Computed values

With r2SCAN+rVV10, we obtain for an Al-on-In substitution (11-fold site) in tetragonal ScAuIn<sub>5</sub> (space group P4/mmm) (on 1 of 20 sublattice sites) a density of states N(E) averaged over approximately E<sub>F</sub> ± 0.4 eV of 0.409 states/eV per atom.
Calculations on a Cd-on-In substitution in tetragonal TiAgZnIn (space group P4mm) (on 1 of 8 sublattice sites) with PET-OMat-S (machine-learned potential) yield a substitution energy E<sub>sub</sub> of 0.0 eV.